Computed values

We ran rev-vdW-DF2 on the α-Al$_{2}$O$_{3}$(0001)-supported Sb_4 cluster (bare support) (unreacted with the surface) (remark: the same calculation in r2SCAN+rVV10 missed its lab check; the flat form isn't level) and found that its energy of the heaped or upright form less the flat-lying form is -0.38 eV. When Cu at the Zn position adjacent to In at the Zn position (CuZn–InZn) in ZnO (zinc oxide) (charge 0, atom: O with 2 Zn at 1.96 Å, 1 In at 2.03 Å and 1 Cu at 2.24 Å, 2.0 Å from the defect) is calculated with PBEsol ΔSCF on r²SCAN geometries (remark: such values missed their lab check), the O 1s core-level shift relative to the perfect crystal is -0.16 eV. We ran rev-vdW-DF2 on AlH(acac) on Al/Ni-terminated NiAl(110) (acac: acetylacetonate) and found that its adsorbate net charge from Bader charge analysis is 0.65 e, its adsorption-induced work function shift Δφ for a surface area of 0.94 nm² per adsorbate is -1.47 eV and its highest adsorbate normal-mode frequency (harmonic approximation) is 3120 cm-1. We ran scalar-relativistic r²SCAN on a free pair of neutral iron and rubidium atoms (lowest electronic state found, spin-unrestricted) and found that its net number of unpaired electrons at 0.25 Å is 1, its net number of unpaired electrons at 0.3 Å is 1, its net number of unpaired electrons at 0.35 Å is 1, its net number of unpaired electrons at 0.4 Å is 5, its net number of unpaired electrons at 0.45 Å is 5 and its net number of unpaired electrons at 0.5 Å is 1. We ran transition-state theory on r²SCAN+rVV10 (no better than guessing on published processes) on the initial uptake of tetrakis(tert-butoxo)hafnium after the inhibitor pyridine (100 Pa; a layer with a one-molecule gap in each cell wherever it stays) on bare Cu(111) vs. amorphous Si$_{3}$N$_{4}$, NH$_{2}$ and NH densities 4.3 and 4.3 nm⁻² (precursor at 10 Pa) (remark: this method missed its lab check on sticking probabilities; first steps on ideal surfaces, not a film's selectivity; one patch of a glass that a learned potential made; the limits are for a further step that takes 1 s or no time; the slab has a lower form; this approach missed its lab check on selectivity; uptake on Cu(111) is rough) and found that its lower bound on the orders of magnitude by which uptake is faster on Cu(111) than on Si$_{3}$N$_{4}$ at 350 °C is -1.1 and its upper limit of the common logarithm of the uptake rate on Cu(111) divided by that on Si$_{3}$N$_{4}$, 350 °C is 2.6. When the etch step (*Si)2(*SiF)SiF + F2(g) → (*Si)2SiF2 + *SiF2 (F2 breaking the Si-Si dimer bond; biaxially strained by -2%) on fluorine-passivated Si(100)-2×1 surface with one fluorine atom on each dimer atom (1.14 nm² cell) is calculated with HSE06-D3(BJ)//r²SCAN+rVV10 (remark: its k-points omit Γ, so the gap may be too wide), the computed thin-slab energy gap before the reaction step, taking surface states into account is 1.87 eV, the energy of the highest occupied state of the initial slab, referenced to vacuum is -6.95 eV, the slab LUMO energy vs. vacuum before the reaction step is -5.08 eV, the computed E$_{LUMO}$ − E$_{HOMO}$ of the reacted thin slab (surface states counted, any gas product removed) is 1.83 eV, the highest occupied energy level of the slab relative to vacuum after the reaction step and removal of any gaseous product is -7.00 eV and the lowest unoccupied energy level of the slab relative to vacuum after the reaction step and removal of any gaseous product is -5.17 eV. When the dissociation of ZrFCl$_{3}$ into ZrCl$_{3}$ and F in the gas phase is calculated with ωB97M-V//ωB97X-D3(BJ) (remark: not checked against measurements), the dissociation energy at 0 K is 6.48 eV. When one O2 molecule on free-standing monolayer 1H-WSe2 with two Se vacancies, one in each face and as close as they can be (in its physisorption well) is calculated with r²SCAN+rVV10 (remark: the molecule can also react with the sheet), the vertical distance from the center of mass (COM) to the sheet's midplane is 3.94 Å, the lateral offset d$_{∥}$ of the centre of mass relative to the defect centre is 0.32 Å, the acute angle between the molecule's axis and the sheet's normal is 69 degrees, the Bader charge of the molecule is -0.05 e, the smallest separation between oxygen in the molecule and selenium in the sheet is 3.46 Å and the smallest separation between oxygen in the molecule and tungsten in the sheet is 3.96 Å. We ran HSE06 hybrid DFT on Ta on B's site in free-standing monolayer h-BN (remark: depends on the cell's size; a lower bound, as the guest's own compounds aren't counted; not checked against measurements) and found that its neutral defect formation energy (B-rich, Ta from bcc Ta) is 6.43 eV and its neutral defect formation energy (N-rich, Ta from bcc Ta) is 3.76 eV. We ran transition-state theory on ωB97M-V//PBE0-D3(BJ) on the gas-phase reaction BH2(NEtMe) → BH + HNEtMe (remark: not checked against measurements; the saddle lies below the separated products; the program warned about an electronic state) and found that its log10 k$_{uni}$ (s⁻¹) in the high-pressure limit at 200 °C is -38.1, its log10 k$_{uni}$ (s⁻¹) in the high-pressure limit at 300 °C is -28.3 and its log10 k$_{uni}$ (s⁻¹) in the high-pressure limit at 400 °C is -21.5. When cyclo[CH(O)CH$_{2}$CH$_{2}$CHCHCH$_{2}$CH$_{2}$CH]* + O* → cyclo[CCH$_{2}$CH$_{2}$CH(O)CHCH$_{2}$CH$_{2}$CH]* + OH* on Rh(211) is calculated with RPBE//rev-vdW-DF2 (remark: not checked against measurements), the reaction energy with each species adsorbed separately is -0.35 eV. We ran r²SCAN+rVV10 on an unsupported (011) nanosheet comprising 12 cationic layers of orthorhombic Pca21-ZrO$_{2}$ (polar axis c, with 1 × (F⁻ added on the positive face and O replaced by F on the negative face) per 38 Å² cell) (remark: not checked against measurements) and found that its vertical distance from cation layer 7 to cation layer 8, counted from the surface with positive bound charge is 1.785 Å, its vertical distance from cation layer 8 to cation layer 9, counted from the surface with positive bound charge is 1.808 Å, its vertical distance from cation layer 9 to cation layer 10, counted from the surface with positive bound charge is 1.769 Å, its vertical distance from cation layer 10 to cation layer 11, counted from the surface with positive bound charge is 1.873 Å and its vertical distance from cation layer 11 to cation layer 12, counted from the surface with positive bound charge is 1.622 Å.